[PET-OMat-S (machine-learned potential)] TiHfN₂ (P6̄m2): bulk elastic modulus = 209 GPa
[SevenNet-l3i5 (machine-learned potential)] HfZrGe₂O₈ (I4̄m2): bulk elastic modulus = 197 GPa